Computed values

crystal & symmetry & method & Fermi-level spin polarization in percent (4f moments excluded) \\
\hline
Dy3Co11B4 & P6/mmm & DFT-r2SCAN & -36 \\